First-principles data

Within r2SCAN+rVV10, V4SiTe8 (F-43m) is found to have a centroid of the occupied Te 5p PDOS (EF = 0) of -3.03 eV.
AgSbSe2 (R-3m) was studied in DFT-r2SCAN, where its centroid of the occupied Se 4p PDOS (EF = 0) equals -3.48 eV.
Within DFT-r2SCAN, AuGe5Se4 (I4/mmm) is found to have a centroid of the occupied Se 4p PDOS (EF = 0) of -3.79 eV.
Within r2SCAN+rVV10, RbAgPuSe2S (P2_1/m) is found to have a centroid of the occupied Pu 5f PDOS (EF = 0) of -1.62 eV, an electron occupation of the 4p subshell per selenium atom of 4.6, a centroid of the occupied Se 4p PDOS (EF = 0) of -2.14 eV, an electron occupation of the 3p subshell per sulfur atom of 4.5 and a centroid of the occupied S 3p PDOS (EF = 0) of -2.73 eV.
Within r2SCAN+rVV10, barium protactinium selenide (BaPa2Se5) (I4/mcm) is found to have a centroid of the occupied Se 4p PDOS (EF = 0) of -3.47 eV.
La6BiSb2As3 (C2/m) was studied in r2SCAN+rVV10, where its centroid of the occupied Bi 6p PDOS (EF = 0) equals -1.42 eV, its electron occupation of the 5s subshell per antimony atom equals 1.5, its centroid of the occupied Sb 5s PDOS (EF = 0) equals -8.36 eV, its electron occupation of the 5p subshell per antimony atom equals 3.8, its centroid of the occupied Sb 5p PDOS (EF = 0) equals -1.53 eV and its electron occupation of the 4s subshell per arsenic atom equals 1.5.
strontium calcium tin arsenide (SrCaSn2As2) (P4mm) was studied in r2SCAN+rVV10, where its centroid of the occupied As 4p PDOS (EF = 0) equals -2.02 eV.
Y6SnBi2Te3 (C2/m) was studied in r2SCAN+rVV10, where its centroid of the occupied Te 5p PDOS (EF = 0) equals -4.37 eV.
Ag3NpI2Br6 (C2/m) was studied in r2SCAN+U, where its centroid of the occupied I 5p PDOS (EF = 0) equals -1.74 eV, its electron occupation of the 4p subshell per bromine atom equals 5.3 and its centroid of the occupied Br 4p PDOS (EF = 0) equals -2.48 eV.
magnesium indium telluride (Mg3InTe4) (I-42m) was studied in r2SCAN+rVV10, where its centroid of the occupied Te 5p PDOS (EF = 0) equals -3.52 eV.
Y8AsP3Te3 (R-3m) was studied in r2SCAN+rVV10, where its centroid of the occupied P 3p PDOS (EF = 0) equals -3.34 eV, its electron occupation of the 5s subshell per tellurium atom equals 1.6, its centroid of the occupied Te 5s PDOS (EF = 0) equals -12.39 eV, its electron occupation of the 5p subshell per tellurium atom equals 4.6 and its centroid of the occupied Te 5p PDOS (EF = 0) equals -4.00 eV.
Within DFT-r2SCAN, TaMo3B2C2 (Amm2) is found to have a centroid of the occupied C 2p PDOS (EF = 0) of -4.98 eV.
Ag2HgGeTe2S2 (Fmm2) was studied in r2SCAN+rVV10, where its centroid of the occupied S 3p PDOS (EF = 0) equals -3.72 eV.
Y6GaP2S3 (C2/m) was studied in DFT-r2SCAN, where its centroid of the occupied P 3p PDOS (EF = 0) equals -3.20 eV, its electron occupation of the 3p subshell per sulfur atom equals 4.7 and its centroid of the occupied S 3p PDOS (EF = 0) equals -4.96 eV.
ZrFe2BC (Cmcm) was studied in DFT-r2SCAN, where its centroid of the occupied C 2p PDOS (EF = 0) equals -4.23 eV.
Within r2SCAN+rVV10, sodium cerium telluride (Na5Ce3Te8) (R-3m) is found to have a centroid of the occupied Te 5p PDOS (EF = 0) of -1.62 eV.